Calculated properties

crystal & symmetry & theory & result \\
\hline
In2BP3O12 & P63/m & r2SCAN + spin-orbit coupling & hole-band spin splitting 0.00 meV; valence-band spin-splitting coefficient α 0.00 eV Å; CB spin splitting 0.00 meV; spin-splitting parameter α of the conduction band 0.00 eV Å \\
BaSn2O3 & Pnn2 & r2SCAN + spin-orbit coupling & hole-band spin splitting 0.00 meV; CB spin splitting 0.00 meV \\
SrZrSi2O7 & P21/c & r2SCAN + spin-orbit coupling & hole-band spin splitting 0.00 meV; valence-band spin-splitting coefficient α 0.00 eV Å; CB spin splitting 0.00 meV; spin-splitting parameter α of the conduction band 0.00 eV Å \\
CsMgRhCl6 & P312, #149 & r2SCAN + spin-orbit coupling & hole-band spin splitting 46 meV; valence-band spin-splitting coefficient α 0.14 eV Å; CB spin splitting 4 meV \\
CsRb2SbSe4 & I-4, #82 & r2SCAN + spin-orbit coupling & hole-band spin splitting 3 meV; valence-band spin-splitting coefficient α 0.07 eV Å; CB spin splitting 0.00 meV \\
RbAlTi3O8 & Cm & r2SCAN + spin-orbit coupling & hole-band spin splitting 1 meV; CB spin splitting 0.00 meV \\
TlHS4 & P-1 & r2SCAN + spin-orbit coupling & hole-band spin splitting 0.00 meV; valence-band spin-splitting coefficient α 0.00 eV Å; CB spin splitting 0.00 meV; spin-splitting parameter α of the conduction band 0.00 eV Å \\
C10H7BF2N2O2 & P-1, #2 & r2SCAN + spin-orbit coupling & hole-band spin splitting 0.00 meV; valence-band spin-splitting coefficient α 0.00 eV Å; CB spin splitting 0.00 meV; spin-splitting parameter α of the conduction band 0.00 eV Å \\
C12H17N3O7 & P-1 & r2SCAN + spin-orbit coupling & hole-band spin splitting 0.00 meV; valence-band spin-splitting coefficient α 0.00 eV Å; CB spin splitting 0.00 meV; spin-splitting parameter α of the conduction band 0.00 eV Å \\
SrP5 & P2_1, #4 & r2SCAN + spin-orbit coupling & hole-band spin splitting 3 meV; CB spin splitting 6 meV \\
Cs4Zn2PbGe & Amm2, #38 & r2SCAN + spin-orbit coupling & hole-band spin splitting 12 meV; valence-band spin-splitting coefficient α 0.29 eV Å; CB spin splitting 0.00 meV; spin-splitting parameter α of the conduction band 0.07 eV Å \\
C9H5NO3 & Pbcn, #60 & r2SCAN + spin-orbit coupling & hole-band spin splitting 0.00 meV; valence-band spin-splitting coefficient α 0.00 eV Å; CB spin splitting 0.00 meV; spin-splitting parameter α of the conduction band 0.00 eV Å \\
Tl3Sb2AsTe6 & C2/m, #12 & r2SCAN + spin-orbit coupling & hole-band spin splitting 0.00 meV; valence-band spin-splitting coefficient α 0.00 eV Å; CB spin splitting 0.00 meV; spin-splitting parameter α of the conduction band 0.00 eV Å \\
K2Zn3SnP4 & Cm & r2SCAN + spin-orbit coupling & hole-band spin splitting 0.00 meV; CB spin splitting 0.00 meV; spin-splitting parameter α of the conduction band 0.12 eV Å \\
AcAlV2O8 & P-3m1, #164 & r2SCAN + spin-orbit coupling & hole-band spin splitting 0.00 meV; valence-band spin-splitting coefficient α 0.00 eV Å; CB spin splitting 0.00 meV; spin-splitting parameter α of the conduction band 0.00 eV Å \\
tungsten nitride trichloride & P-1, #2 & r2SCAN + spin-orbit coupling & hole-band spin splitting 0.00 meV; valence-band spin-splitting coefficient α 0.00 eV Å; CB spin splitting 0.00 meV; spin-splitting parameter α of the conduction band 0.00 eV Å \\
K3H5P4O14 & C2/c, #15 & r2SCAN + spin-orbit coupling & hole-band spin splitting 0.00 meV; valence-band spin-splitting coefficient α 0.00 eV Å; CB spin splitting 0.00 meV; spin-splitting parameter α of the conduction band 0.00 eV Å \\
AgAu3S2 & R-3m & r2SCAN + spin-orbit coupling & hole-band spin splitting 0.00 meV; valence-band spin-splitting coefficient α 0.00 eV Å; CB spin splitting 0.00 meV; spin-splitting parameter α of the conduction band 0.00 eV Å \\
lead titanate & P2/c, #13 & r2SCAN + spin-orbit coupling & hole-band spin splitting 0.00 meV; valence-band spin-splitting coefficient α 0.00 eV Å; CB spin splitting 0.00 meV; spin-splitting parameter α of the conduction band 0.00 eV Å \\
RaSr2OsO6(O2) & P2/m, #10 & r2SCAN + spin-orbit coupling & hole-band spin splitting 0.00 meV; valence-band spin-splitting coefficient α 0.00 eV Å; CB spin splitting 0.00 meV; spin-splitting parameter α of the conduction band 0.00 eV Å \\
C10H7Br2NO2 & P-1, #2 & r2SCAN + spin-orbit coupling & hole-band spin splitting 0.00 meV; valence-band spin-splitting coefficient α 0.00 eV Å; CB spin splitting 0.00 meV; spin-splitting parameter α of the conduction band 0.00 eV Å \\
K6GaP5 & Pmmn, #59 & r2SCAN + spin-orbit coupling & hole-band spin splitting 0.00 meV; valence-band spin-splitting coefficient α 0.00 eV Å; CB spin splitting 0.00 meV; spin-splitting parameter α of the conduction band 0.00 eV Å \\
P2Se7 & P-1 & r2SCAN + spin-orbit coupling & hole-band spin splitting 0.00 meV; valence-band spin-splitting coefficient α 0.00 eV Å; CB spin splitting 0.00 meV; spin-splitting parameter α of the conduction band 0.00 eV Å \\
Rb2Pb2TeO6 & C2/m & r2SCAN + spin-orbit coupling & hole-band spin splitting 0.00 meV; valence-band spin-splitting coefficient α 0.00 eV Å; CB spin splitting 0.00 meV; spin-splitting parameter α of the conduction band 0.00 eV Å \\
CaY2SnO6 & R-3 & r2SCAN + spin-orbit coupling & hole-band spin splitting 0.00 meV; valence-band spin-splitting coefficient α 0.00 eV Å; CB spin splitting 0.00 meV; spin-splitting parameter α of the conduction band 0.00 eV Å \\
Ba2ThHfO6 & I4/m, #87 & r2SCAN + spin-orbit coupling & hole-band spin splitting 0.00 meV; valence-band spin-splitting coefficient α 0.00 eV Å; CB spin splitting 0.00 meV; spin-splitting parameter α of the conduction band 0.00 eV Å \\
Mg(H2PO4)2·4H2O & P-1, #2 & r2SCAN + spin-orbit coupling & hole-band spin splitting 0.00 meV; valence-band spin-splitting coefficient α 0.00 eV Å; CB spin splitting 0.00 meV; spin-splitting parameter α of the conduction band 0.00 eV Å \\
C8H12N2O3 & P2_1, #4 & r2SCAN + spin-orbit coupling & hole-band spin splitting 0.00 meV; CB spin splitting 0.00 meV \\
RbKSrCl4 & I4mm, #107 & r2SCAN + spin-orbit coupling & hole-band spin splitting 0.00 meV; CB spin splitting 0.00 meV \\
C6H5AgN2O2S & P2_12_12_1, #19 & r2SCAN + spin-orbit coupling & hole-band spin splitting 26 meV; CB spin splitting 0.00 meV \\
YNpO4(OH)2 & P-1, #2 & r2SCAN + spin-orbit coupling & hole-band spin splitting 0.00 meV; valence-band spin-splitting coefficient α 0.00 eV Å; CB spin splitting 0.00 meV; spin-splitting parameter α of the conduction band 0.00 eV Å \\
C19H19NO & Cc, #9 & r2SCAN + spin-orbit coupling & hole-band spin splitting 0.00 meV; CB spin splitting 0.00 meV \\